Calculated properties

low-density a-InGaZnO4 (ρ = 4.75 g/cm³), O atom (bonded to 1 In, 1 Ga and 1 Zn; 3.61 Å from the defect) at an O vacancy holding two H (charge 0; as two H on metals; the missing O was bonded to 1 Ga and 2 Zn; nearest metals Ga at 1.8 Å, Zn at 2.0 Å, Zn at 2.8 Å, In at 2.9 Å and Ga at 3.7 Å) / HSE06 on r²SCAN geometries (remark: such values missed their lab check; a learned potential made the glass) / quadrupole coupling C_Q of ¹⁷O 4.55 MHz